Within sX-LDA, SnPbSi2O8 in Cmmm is found to have a theoretical bandgap energy of 2.61 eV. Within PET-OMAD-S (machine-learned potential), Sc2S2Te in Immm is found to have an average volume per atom of 24.1 A^3/atom. YHSeS in Pm was studied in HSE06+D3, where its average distance between each Se atom and its closest neighbour equals 2.112 Å and its average distance between each S atom and its closest neighbour equals 2.050 Å. Al2Y in I4/mmm was studied in LDA, where its density of states within about 0.2 eV of the Fermi energy equals 0.730 states/eV per atom. K4OBrI in I4mm was studied in SevenNet-l3i5 (machine-learned potential), where its Voigt–Reuss–Hill shear modulus equals 4.35 GPa, its polycrystalline Young's modulus (Hill) equals 11.80 GPa, its second-order elastic constant C11 equals 27.00 GPa, its second-order elastic constant C12 equals 6.49 GPa, its second-order elastic constant C13 equals 7.28 GPa and its second-order elastic constant C33 equals 27.21 GPa. MgScSi2 in P4/mmm (lattice parameters set to MgScGe2 values) was studied in HISS (remark: doubtful), where its Fermi-surface average of v_F equals 7.489 10⁵ m/s. Ti3Te5Se in R3 was studied in optB88-vdW, where its density of states within about 0.2 eV of the Fermi energy equals 0.498 states/eV per atom. Ba2Sc2O5 in C2/m was studied in HSE06, where its theoretical E_g^dir equals 5.479 eV and its hole effective mass m_h* harmonically averaged over directions equals 2.390 mₑ.